Compound; Symmetry; System; Theory; Remark; Result
amorphous HfO2 surface with an OH density of 6.7 nm⁻²; -; "tricarbonyl(trimethylenemethane)ruthenium adsorbed on a full inhibitor layer of bis(dimethylamino)dimethylsilane (bound by SiMe2(NMe2)2 + H* → SiC4H12N* + C2H7N; 1.7 per nm²), less one molecule per cell,, 1.19 nm² cell, gas at 10 Pa"; transition-state theory on HSE06-D3(BJ)//r2SCAN+rVV10; "not checked against measurements; one patch of a glass that a learned potential made; with estimated vibrations"; log10 of the equilibrium fractional coverage by the intact molecule, ignoring reactions (250 °C) -2.9
rutile GeO2; P42/mnm; Co on Ge's site, in its lowest form at each charge; HSE06 hybrid DFT; not checked against measurements; relaxation volume (charge 0) -2.2 Å³